Simulation summary

Task: estimate the r2SCAN result for Cl on O's site in amorphous In-Ga-Zn oxide (In:Ga:Zn = 1:4:1) (remark: a learned potential made the glass; not checked against measurements; the sites that gave a value needn't be typical).
Answer: σ(ΔE_rxn) over sites for filling V_O from ½Cl₂ (q = 0 → +1, EF = EC) 0.54 eV and σ(ΔE_rxn) over sites for filling V_O from ½Cl₂ (q = +2 → +1, EF = EC) 0.68 eV

Q: What does r2SCAN give for fluorine incorporated in place of oxygen in an amorphous oxide of In, Ga and Zn in the atomic ratio 5:1:3 (remark: a learned potential made the glass; not checked against measurements; the sites that gave a value needn't be typical)?
A: The σ(ΔE_rxn) over sites for filling V_O from ½F₂ (q = +2 → +1, EF = EC) is 0.40 eV.

Q: What does r2SCAN give for substitutional F on the O site in amorphous Ga-Zn-O (Ga:Zn = 1:2) (remark: a learned potential made the glass; not checked against measurements)?
A: The σ(ΔE_rxn) over sites for filling V_O from ½F₂ (q = 0 → +1, EF = EC) is 0.38 eV and the σ(ΔE_rxn) over sites for filling V_O from ½F₂ (q = +2 → +1, EF = EC) is 0.41 eV.